According to PBE+D3(BJ), the (010) surface of BiSeI [Pnma] (6.3 Å film) (remark: doubtful: it includes the strain energy of another functional's geometry) has a γ<sub>surf</sub> of 0.45 J m⁻².
At the PBE level, a (100) slab of tungsten arsenide WAs<sub>2</sub> [C2/m] (film thickness 4.0 Å) shows a γ<sub>surf</sub> of 1.14 J m⁻².